First-principles data

Crystal & System & Functional & Remark & Result \\
\hline
alpha-PbO$_2$-type polymorph of TiO$_2$ with 2 magnesium and 4 tantalum co-substituted for titanium in every 12 formula units & energetically preferred among sampled configurations, mechanically free, P1 structure & r2SCAN+rVV10 & not checked against measurements; the α-PbO2-type cell's phonons weren't tested & avg. bond distance for Ta 1.967 Å; effective coordination number (ECN) of tantalum 5.6; avg. bond distance for Ti 1.940 Å; effective coordination number (ECN) of titanium 5.4; avg. bond distance for Mg 2.061 Å; effective coordination number (ECN) of magnesium 5.9 \\
a-MgAl$_2$O$_4$ & reaction Mg-O + H2O → Mg-OH + H-O of one molecule with one Mg-O bond, mean of representative bonds, n = 3 & r2SCAN on r2SCAN+rVV10 geometries & barely checked against measurements; a learned potential made the glass; probably about 0.2 eV too low, to judge by coupled cluster on molecules; the search is unsure in glasses with a metal; at some sites the attacked bond doesn't fully break & relative TS energy ΔE$_{TS}$ (w.r.t. the gas-phase reactant and guest-free glass) 1.26 eV \\
polar Pca2₁ phase of ZrO$_2$ with 6.25 cat.% Ga and compensating vacancies on 1.56% of O sites & fully relaxed, one Zr$_{30}$Ga$_2$O$_{63}$ special quasirandom structure (SQS), single-domain, x_1 along the long axis and x_3 along P, with P referenced to fluorite & LDA & not checked against measurements & piezoelectric modulus d$_{33}$ -2.7 pm/V; piezoelectric modulus d$_{31}$ 1.3 pm/V; piezoelectric modulus d$_{32}$ -4.2 pm/V; piezoelectric modulus d$_{15}$ -1.3 pm/V; piezoelectric modulus d$_{24}$ 16.3 pm/V; clamped-film piezoelectric coefficient d33,f along c -3.79 pm/V \\
α-cristobalite SiO$_2$(101) surface with 4.9 single silanol groups per nm² & band of the symmetric N-H stretch of NH2 bonded to Hf (one mode per cell) at the reacting site after the step O-HfCl3* + NH3 → O-HfCl2(NH2)* + HCl (earlier: HfCl4 binds at O-H and loses Cl as HCl), supercell cross-section 1.6 nm² & PBEsol & such values missed their lab check in r2SCAN+rVV10; the product may have lower forms & harmonic normal-mode frequency 3390 cm⁻¹ \\